Calculated properties

According to r2SCAN meta-GGA, Ag5Au2Zn5 (C2/m) has a reflection dip wavelength λ_dip of 480 nm and a R_min at the reflectivity dip of 59 %.

According to r2SCAN meta-GGA, monoclinic PdIr5Zr6 (P2/m) has a reflection dip wavelength λ_dip of 480 nm and a R_min at the reflectivity dip of 39 %.

According to r2SCAN meta-GGA, orthorhombic CoTi2Zr (Pnma) has a reflection dip wavelength λ_dip of 700 nm and a R_min at the reflectivity dip of 55 %.

According to r2SCAN+rVV10, rhombohedral GaRhCa2 (R3m) has a reflection dip wavelength λ_dip of 540 nm and a R_min at the reflectivity dip of 47 %.

According to r2SCAN meta-GGA, D022 Ni3Nb has a reflection dip wavelength λ_dip of 400 nm and a R_min at the reflectivity dip of 59 %.

At the r2SCAN meta-GGA level, orthorhombic Pd2Ru3Nb3 (Pmmm) shows a reflection dip wavelength λ_dip of 440 nm and a R_min at the reflectivity dip of 58 %.

At the r2SCAN+rVV10 level, monoclinic MgSc5Sb6 (C2/m) shows a reflection dip wavelength λ_dip of 600 nm and a R_min at the reflectivity dip of 42 %.

According to r2SCAN meta-GGA, tetragonal Ga4Au3MgSr2 (P-4m2) has a reflection dip wavelength λ_dip of 720 nm and a R_min at the reflectivity dip of 59 %.